## tetragonal PdV (P4/mmm, No. 123)
MEAM (force field) results
wavenumber of the lowest-lying optical phonon at the Brillouin zone centre (negative if imaginary): 196.1 cm^-1

## orthorhombic Ca8InMg2 (Imm2, No. 44)
GGA-PBEsol results
wavenumber of the lowest-lying optical phonon at the Brillouin zone centre (negative if imaginary): 11.55 cm^-1